## sapphire (aluminum oxide), Si_Al-O_i complex, charge state -1, C1 symmetry
HSE06 at r²SCAN's lattice results
⟨d(Si–O)⟩ (defect Si, 3 neighbors, 80-site cell, 1 k-point): 1.719 Å
⟨d(O–Al)⟩ (defect O, 3 neighbors, 80-site cell, 1 k-point): 1.893 Å